First-principles data

Compound, System, Theory, Remark, Result
amorphous In-Ga-Zn oxide (In:Ga:Zn = 5:1:3), "O atom (bonded to 3 In and 1 Zn; 3.13 Å from the defect) at an O vacancy holding two H (charge 0; as two H on metals; the missing O was bonded to 3 In and 1 Zn; nearest metals In at 1.9 Å, In at 2.5 Å, In at 2.5 Å, Zn at 2.6 Å and In at 3.6 Å)", HSE06 on r²SCAN geometries, such values missed their lab check; a learned potential made the glass, electric quadrupole coupling constant C_Q of the O-17 nucleus -1.95 MHz
"clean Ge(001)-2×1, strained by −1.5% in its plane", "reaction Si2H6(g) → SiH3* + SiH3* (dissociative adsorption; the two halves go to the two atoms of one dimer) at whichever two nearby dimer atoms give the lowest path (bare Ge and bare Ge), 2.48 nm² cell", transition-state theory on HSE06-D3(BJ)//r²SCAN+rVV10, r2SCAN+rVV10 missed its lab check on barriers, log10 of the reaction rate per free site in s⁻¹ from the gas at 1 Torr and 300 °C -1.0; log10 of the reaction rate per free site in s⁻¹ from the gas at 1 Torr and 400 °C -0.6; log10 of the reaction rate per free site in s⁻¹ from the gas at 1 Torr and 500 °C -0.2; log10 of the rate constant in s⁻¹ from the adsorbed state at 300 °C 3.6; log10 of the rate constant in s⁻¹ from the adsorbed state at 400 °C 4.9; log10 of the rate constant in s⁻¹ from the adsorbed state at 500 °C 5.9